Computed values

DFT (PBEsol) gives Zr2VMoGa2 (P-4m2) a mean atomic volume of 17.0 Å3/atom.

PET-OMat-S (machine-learned potential) gives hexagonal Hf₄AuN₂S (No. 187) a mean atomic volume of 15.2 Å3/atom.